B2Al5As4Sb3 in R3m, no. 160 by N12 → G_Hill 39.84 GPa, VRH-averaged elastic modulus E 100.8 GPa, elastic modulus C11 118.9 GPa, elastic modulus C12 43.52 GPa, elastic modulus C13 41.33 GPa, elastic modulus C33 160.4 GPa
YZn2AlSi in Imm2, no. 44 by PET-OMat-S (machine-learned potential) → G_Hill 43.42 GPa, VRH-averaged elastic modulus E 110.9 GPa, Hill-averaged Poisson ratio 0.277, polycrystalline longitudinal elastic wave velocity vl 5.249 km s⁻¹, polycrystalline transverse sound velocity 2.916 km s⁻¹, θD from elastic constants 369.8 K
Sn3HgS4 in Cmmm by PET-OMat-S (machine-learned potential) → G_Hill 16.56 GPa, VRH-averaged elastic modulus E 45.13 GPa, Hill-averaged Poisson ratio 0.363, polycrystalline longitudinal elastic wave velocity vl 3.609 km s⁻¹, polycrystalline transverse sound velocity 1.676 km s⁻¹, θD from elastic constants 194.5 K
ZrW2N3 in Cm, no. 8 by SevenNet-0 (machine-learned potential) (remark: doubtful: it relaxed to a cell whose proportions differ from the given one's by over 8%) → G_Hill 64.88 GPa, VRH-averaged elastic modulus E 175.4 GPa, Hill-averaged Poisson ratio 0.351, polycrystalline longitudinal elastic wave velocity vl 4.800 km s⁻¹, polycrystalline transverse sound velocity 2.298 km s⁻¹, θD from elastic constants 343.0 K
BaCa2ZnO4 in Cmmm, no. 65 by rigid-ion Morse (force field) → G_Hill 47.13 GPa, VRH-averaged elastic modulus E 122.7 GPa, highest zone-center phonon frequency of the computed cell 563.1 cm^-1, Hill-averaged Poisson ratio 0.302, polycrystalline longitudinal elastic wave velocity vl 5.641 km s⁻¹, polycrystalline transverse sound velocity 3.005 km s⁻¹
W6B3C in Amm2, no. 38 by MACE-MPA-0 (machine-learned potential) → G_Hill 122.5 GPa, VRH-averaged elastic modulus E 332.8 GPa, Hill-averaged Poisson ratio 0.359, polycrystalline longitudinal elastic wave velocity vl 5.748 km s⁻¹, polycrystalline transverse sound velocity 2.699 km s⁻¹, θD from elastic constants 402.7 K
ordered Cd0.25Zn0.75Se0.75Te0.25 in R3m, no. 160 by vdW-DF2 → G_Hill 17.18 GPa, VRH-averaged elastic modulus E 45.15 GPa, elastic modulus C11 69.26 GPa, elastic modulus C12 30.48 GPa, elastic modulus C13 23.95 GPa
CsOsF6 in R-3m, no. 166 by GGA-PBEsol → G_Hill 5.61 GPa, VRH-averaged elastic modulus E 14.73 GPa, elastic modulus C11 24.72 GPa, elastic modulus C12 10.07 GPa, elastic modulus C13 5.73 GPa, elastic modulus C33 25.92 GPa
ordered Hg0.5Zn0.5S0.5Te0.5 in I2_12_12_1, no. 24 by LDA → G_Hill 21.56 GPa, VRH-averaged elastic modulus E 57.83 GPa, Hill-averaged Poisson ratio 0.341, polycrystalline longitudinal elastic wave velocity vl 3.603 km s⁻¹, polycrystalline transverse sound velocity 1.769 km s⁻¹, θD from elastic constants 200.6 K
Ni3PdTl8 in Pm-3m, no. 221 by MACE-MPA-0 (machine-learned potential) → G_Hill 16.30 GPa, VRH-averaged elastic modulus E 43.70 GPa, elastic modulus C11 78.31 GPa, elastic modulus C12 29.18 GPa, elastic modulus C44 12.32 GPa, Hill-averaged Poisson ratio 0.340
CsRb2LiF4 in Imm2 by PET-MAD-S 1.6 (machine-learned potential) → G_Hill 10.28 GPa, VRH-averaged elastic modulus E 27.68 GPa, Hill-averaged Poisson ratio 0.347, polycrystalline longitudinal elastic wave velocity vl 3.318 km s⁻¹, polycrystalline transverse sound velocity 1.606 km s⁻¹, θD from elastic constants 197.5 K
Zr3Ru3Ir3Al2In in Imm2 by MACE-MPA-0 (machine-learned potential) → G_Hill 82.31 GPa, VRH-averaged elastic modulus E 218.2 GPa, highest zone-center phonon frequency of the computed cell 288.7 cm^-1, ΔE_mix vs. F-43m ZrRuIrAl and F-43m ZrRuIrIn 6.185 meV per atom, Hill-averaged Poisson ratio 0.325, polycrystalline longitudinal elastic wave velocity vl 5.307 km s⁻¹
Ni2PtAu9 in C2/m, no. 12 by PET-OMat-S (machine-learned potential) → G_Hill 19.82 GPa, VRH-averaged elastic modulus E 56.92 GPa, highest zone-center phonon frequency of the computed cell 193.4 cm^-1, ΔE_mix vs. R-3m PtAu3 and R-3m NiAu3 -1.430 meV per atom, Hill-averaged Poisson ratio 0.436, polycrystalline longitudinal elastic wave velocity vl 3.172 km s⁻¹
Zr2InN in R3m, no. 160 by MACE-MPA-0 (machine-learned potential) → G_Hill 66.91 GPa, VRH-averaged elastic modulus E 173.8 GPa, elastic modulus C11 229.5 GPa, elastic modulus C12 92.27 GPa, elastic modulus C13 101.9 GPa, elastic modulus C33 249.2 GPa
Cd2AsBr in I-42d by PET-OMAD-S (machine-learned potential) → G_Hill 9.75 GPa, VRH-averaged elastic modulus E 26.70 GPa, elastic modulus C11 38.28 GPa, elastic modulus C12 29.20 GPa, elastic modulus C13 31.16 GPa, elastic modulus C33 51.18 GPa
Nb4MoN5 in Amm2, no. 38 by MACE-MPA-0 (machine-learned potential) → G_Hill 160.8 GPa, VRH-averaged elastic modulus E 425.0 GPa, Hill-averaged Poisson ratio 0.321, polycrystalline longitudinal elastic wave velocity vl 8.569 km s⁻¹, polycrystalline transverse sound velocity 4.397 km s⁻¹, θD from elastic constants 664.7 K
Sr2Al3 in Fdd2 by PET-OMAD-S (machine-learned potential) → G_Hill 22.00 GPa, VRH-averaged elastic modulus E 54.90 GPa, Hill-averaged Poisson ratio 0.248, polycrystalline longitudinal elastic wave velocity vl 4.575 km s⁻¹, polycrystalline transverse sound velocity 2.650 km s⁻¹, θD from elastic constants 291.3 K
Ti2CuAl8 in P4/mmm by SevenNet-0 (machine-learned potential) → G_Hill 19.86 GPa, VRH-averaged elastic modulus E 55.58 GPa, elastic modulus C11 126.5 GPa, elastic modulus C12 75.64 GPa, elastic modulus C13 78.78 GPa, elastic modulus C33 112.1 GPa
ZrPd4Pt4 in Cm, no. 8 by PET-OMat-S (machine-learned potential) → G_Hill 67.82 GPa, VRH-averaged elastic modulus E 182.3 GPa, highest zone-center phonon frequency of the computed cell 192.7 cm^-1, ΔE_mix vs. I4/mmm ZrPt8 and I4/mmm ZrPd8 -21.27 meV per atom, Hill-averaged Poisson ratio 0.344, polycrystalline longitudinal elastic wave velocity vl 4.348 km s⁻¹
RuPd3Al4 in Im-3m by PET-OMAD-S (machine-learned potential) → G_Hill 65.47 GPa, VRH-averaged elastic modulus E 174.2 GPa, highest zone-center phonon frequency of the computed cell 309.4 cm^-1, ΔE_mix vs. Pm-3m PdAl and Pm-3m RuAl -31.29 meV per atom, Hill-averaged Poisson ratio 0.330, polycrystalline longitudinal elastic wave velocity vl 5.681 km s⁻¹
Rb2AsOF5 in I4mm by vdW-DF2 → G_Hill 7.66 GPa, VRH-averaged elastic modulus E 20.50 GPa, elastic modulus C11 32.60 GPa, elastic modulus C12 15.07 GPa, elastic modulus C13 16.67 GPa
CaSn3Te4 in Pm-3m, no. 221 by GGA-PBEsol → G_Hill 25.94 GPa, VRH-averaged elastic modulus E 65.81 GPa, highest zone-center phonon frequency of the computed cell 171.7 cm^-1, Hill-averaged Poisson ratio 0.269, polycrystalline longitudinal elastic wave velocity vl 3.680 km s⁻¹, polycrystalline transverse sound velocity 2.070 km s⁻¹
Al2In2SnO8 in C2/m, no. 12 by GGA-PBEsol → G_Hill 61.82 GPa, VRH-averaged elastic modulus E 162.3 GPa, highest zone-center phonon frequency of the computed cell 821.2 cm^-1, ΔE_mix vs. C2/m In4SnO8 and C2/m Al4SnO8 -20.81 meV per atom, Hill-averaged Poisson ratio 0.313, polycrystalline longitudinal elastic wave velocity vl 6.529 km s⁻¹
BeMn3O6 in R3, no. 146 by PET-OMat-S (machine-learned potential) → G_Hill 58.45 GPa, VRH-averaged elastic modulus E 151.5 GPa, elastic modulus C11 302.0 GPa, elastic modulus C12 100.9 GPa, elastic modulus C13 60.63 GPa, elastic modulus C33 148.2 GPa
Ru4ZrGe3 in Im-3m, no. 229 by PET-OMat-S (machine-learned potential) → G_Hill 75.86 GPa, VRH-averaged elastic modulus E 201.8 GPa, highest zone-center phonon frequency of the computed cell 258.8 cm^-1, ΔE_mix vs. Pm-3m RuGe and Pm-3m RuZr -38.07 meV per atom, Hill-averaged Poisson ratio 0.330, polycrystalline longitudinal elastic wave velocity vl 5.465 km s⁻¹
Mn4Pd in I4/mmm, no. 139 by PET-OMat-S (machine-learned potential) (remark: not the ground state) → G_Hill 90.14 GPa, VRH-averaged elastic modulus E 172.6 GPa, Hill-averaged Poisson ratio -0.042, polycrystalline longitudinal elastic wave velocity vl 4.371 km s⁻¹, polycrystalline transverse sound velocity 3.153 km s⁻¹, θD from elastic constants 443.9 K
LaPtNiGa in R3m, no. 160 by PET-OMat-S (machine-learned potential) → G_Hill 29.70 GPa, VRH-averaged elastic modulus E 79.86 GPa, elastic modulus C11 154.3 GPa, elastic modulus C12 70.32 GPa, elastic modulus C13 59.95 GPa, elastic modulus C33 102.1 GPa
ordered Cd0.4Hg0.4Zn0.2S in Cm, no. 8 by Stillinger-Weber (force field) → G_Hill 28.61 GPa, VRH-averaged elastic modulus E 74.94 GPa, Hill-averaged Poisson ratio 0.310, polycrystalline longitudinal elastic wave velocity vl 4.184 km s⁻¹, polycrystalline transverse sound velocity 2.197 km s⁻¹, θD from elastic constants 254.1 K
Ba2AuP in R-3m, no. 166 by GGA-PBEsol → G_Hill 14.93 GPa, VRH-averaged elastic modulus E 38.41 GPa, elastic modulus C11 53.22 GPa, elastic modulus C12 17.68 GPa, elastic modulus C13 24.26 GPa
Mg3PbSe4 in I-42m, no. 121 by PET-OMAD-S (machine-learned potential) → G_Hill 5.42 GPa, VRH-averaged elastic modulus E 15.54 GPa, elastic modulus C11 50.62 GPa, elastic modulus C12 36.64 GPa, elastic modulus C13 34.00 GPa, elastic modulus C33 49.42 GPa
KGaGeS4 in I-4 by GGA-PBEsol → G_Hill 12.88 GPa, VRH-averaged elastic modulus E 32.57 GPa, elastic modulus C11 50.23 GPa, elastic modulus C12 12.37 GPa, elastic modulus C13 14.82 GPa
Sn2HfSiO8 in Cmmm, no. 65 by PET-OMAD-S (machine-learned potential) → G_Hill 105.0 GPa, VRH-averaged elastic modulus E 270.7 GPa, Hill-averaged Poisson ratio 0.289, polycrystalline longitudinal elastic wave velocity vl 7.027 km s⁻¹, polycrystalline transverse sound velocity 3.828 km s⁻¹, θD from elastic constants 570.8 K